Computed values

The reaction O-H* + Hf(MeCp)2Me2 → O-Hf(MeCp)Me2* + MeCpH (Hf(MeCp)2Me2 = dimethylbis(methylcyclopentadienyl)hafnium) on TiN(111) ending in a complete oxygen layer at the would-be nitrogen sites, with every third O atom bonded to H (slab cell with a surface area of 1.62 nm²) was studied in RPBE//r2SCAN+rVV10 (remark: r2SCAN+rVV10 missed its lab check on barriers; a higher saddle may lie on the way; an unconfirmed saddle), where its activation barrier (from the adsorbed state) equals 1.65 eV and its transition-state energy (relative to the separated reactants) equals 1.88 eV. Within HSE06-D3(BJ)//r2SCAN+rVV10, the reaction O-H* + Y(MeCp)3 → O-Y(MeCp)2* + MeCpH (Y(MeCp)3 = tris(methylcyclopentadienyl)yttrium) on amorphous HfO2 with 6.7 OH per nm² (1.19 nm² cell) (remark: r2SCAN+rVV10 missed its lab check on barriers; a lower path may exist; crowded by its periodic images; one patch of a glass that a learned potential made) is found to have an activation barrier (from the adsorbed state) of 0.67 eV.